Calculated properties

Crystal; Symmetry; Method; Result
FeIrAl2; Fm-3m; r²SCAN; "Fe 3d orbital occupancy per atom 7.1; centre of gravity of the occupied Fe 3d states with respect to the Fermi energy -1.26 eV; Ir 5d orbital occupancy per atom 8.2; centre of gravity of the occupied Ir 5d states with respect to the Fermi energy -3.37 eV; Al 3p orbital occupancy per atom 2.2; centre of gravity of the occupied Al 3p states with respect to the Fermi energy -4.35 eV"
La6CSe3S2; C2/m; r2SCAN+rVV10; formation energy from the elements -2.03 eV/atom
CrPd12Ag3; P4/mmm; r²SCAN; "average partial charge on chromium by Bader partitioning 1.05 e; average partial charge on palladium by Bader partitioning -0.13 e; average partial charge on silver by Bader partitioning 0.16 e"
TiNiPd; C2/m; r²SCAN; "magnitude of C_Q(Ni) 22.6 MHz; Ni NQR frequency ν_NQR (highest line) 11.9 MHz; principal EFG component V_zz at the Pd site -5.10 ×10²¹ V/m²; asymmetry parameter of the electric field gradient at Pd 0.64; magnitude of C_Q(Pd) 81.4 MHz; Pd NQR frequency ν_NQR (highest line) 22.9 MHz"